Simulation summary

formula & case & theory & remark & result \\
\hline
reaction [Au(H2O)2]⁺ + C2H3N3 ⇌ [Au(C2H3N3)(H2O)]⁺ + H2O in aqueous solution & ligand, in any protonation state: 1,2,4-triazole & DLPNO-CCSD(T)/CBS//B3LYP-D4 plus ωB97M-V/SMD solvation with no outer waters & the same calculation in ωB97M-V/SMD missed its lab check; the method's mean absolute error on like measurements is 9.5 log units & log₁₀ K_bind (25 °C) 11.8 \\
amorphous InGaZnO4 (cooled at 3 K/ps) & O atom (neighbours Ga at 1.74 Å (which has 3 O), Zn at 1.95 Å (4 O), Zn at 2.00 Å (4 O); 3.03 Å from the defect) at an O vacancy (charge +2; the missing O was bonded to 1 In, 1 Ga and 1 Zn; nearest metals Zn at 2.2 Å, Ga at 2.5 Å, In at 2.7 Å, Ga at 3.2 Å and In at 3.4 Å) & LAK on r2SCAN geometries & such values missed their lab check; a learned potential made the glass & ¹⁷O quadrupolar coupling constant C_Q 5.45 MHz; EFG tensor asymmetry 0.69 \\